triclinic NbWReS6 (P1, #1) was studied in HSE06+D3, where its E_f equals -1.00 eV/atom. LiScPt2Be8 (R3m) (temperature: 300, mass of: Sc, mass: 175.0) was studied in Boltzmann equation in PET-MAD, on a structure that the potential relaxed and DFT didn't, with Sc's mass set to 175, where its relative coherence contribution to the lattice thermal conductivity at 300 K (BTE, machine-learned potential, mass of one element modified) equals 4.70 %, its four-phonon scattering fraction for heat-carrying phonons at 300 K (BTE, MLIP, one element's mass changed) equals 7.5 %, its Λ_50 at 300 K (phonon BTE, MLIP, mass of one element changed) equals 53.9 nm, its a-axis phonon thermal conductivity κ_ph at T = 300 K (Boltzmann transport, machine-learned force field, one element's mass artificially changed) equals 6.77 W/m·K, its MLIP-based phonon thermal conductivity in the b direction at 300 K from Boltzmann transport theory with one element's mass artificially altered equals 6.77 W/m·K and its lattice thermal conductivity along the c axis at 300 K (BTE, machine-learning potential) with the atomic mass of one element changed equals 5.01 W/m·K. rhombohedral MgGa2As2S4 (R-3m, #166) was studied in r2SCAN+rVV10, where its volume equals 21.8 Å3/atom. Within perturbation theory (r2SCAN), Zn2Sb3As (P41) (temperature: 900, bands: hse06, carriers: electrons, doping: 19) is found to have an electronic relative permittivity ε_el provided to AMSET of 12.7. Within r²SCAN, orthorhombic MoCoB (Pnma, #62) is found to have a current spin polarization (I_maj − I_min)/(I_maj + I_min) of 0.00 %, a smallest principal plasma frequency of 1.69 eV, a plasma frequency maximized over polarization directions of 2.27 eV, a ρ × λ of 35.6 10⁻¹⁶ Ω m², a best-axis resistivity scaling figure of merit ρ_0 × λ of 26.3 10⁻¹⁶ Ω m² and a resistivity times electron mean free path along the axis where the product is largest of 44.2 10⁻¹⁶ Ω m². tetragonal Ti6ReN4 (I4/mmm, #139) was studied in PBEsol, where its volume equals 11.0 Å3/atom. Within Boltzmann equation in r2SCAN+U, tetragonal NiTaO4 (I4_1md, #109) is found to have a proportion of κ_lat due to intermode phonon tunnelling at 300 K (Boltzmann transport, r²SCAN+U) of 4.71 % and an average frequency-normalised phonon broadening at 300 K from r2SCAN+U Boltzmann transport calculations of 1.77 %. K6MnZrTiO4F8 (C2/m) was studied in r2SCAN+rVV10, where its calculated density equals 3.33 g/cc, its energy above the convex hull of competing phases equals 41 meV atom⁻¹ and its crystal binding energy relative to isolated atoms equals 4.96 eV/atom. rhombohedral ordered GeTe0.5Se0.5 (R3m, #160) (temperature: 900, bands: hse06, carriers: electrons, doping: 19) was studied in perturbation theory (r2SCAN), where its electronic relative permittivity ε_el provided to AMSET equals 29.6. orthorhombic AgBiHg2Ti4O12 (Immm, #71) was studied in DD-RSH-CAM with spin-orbit coupling, where its calculated DD-RSH-CAM minimum direct gap minus fundamental gap equals 0.00 eV. Sc2Al5Si (P4/mmm) was studied in PBEsol, where its E_f equals -0.45 eV/atom. monoclinic HgZn2Te3 (Cc, #9) was studied in r2SCAN+rVV10, where its volume equals 30.1 Å3/atom.